First-principles data

Compound	Space group	Case	Theory	a-axis κph within one 100 nm crystallite [W/(m K)]	Single-grain lattice thermal conductivity κl (b axis, 100 nm grain) [W/(m K)]	Lattice thermal conductivity along the c axis within a single 100 nm grain [W/(m K)]
triclinic indium chromium fluoride (In2CrF6)	P-1, triclinic	at 300 K	r²SCAN+U	1.5	1.1	1.7
tetragonal O7Se2Tb2	P4_2/ncm, tetragonal	at 600 K	r²SCAN	1.3	1.3	1.9
monoclinic Ge2PtS2Te2	C2/m, monoclinic	at 300 K	r²SCAN+rVV10	6.3	9.8	2.0
orthorhombic LaO9Sb3	Cmcm, orthorhombic	at 300 K	r²SCAN	5.8	4.5	3.8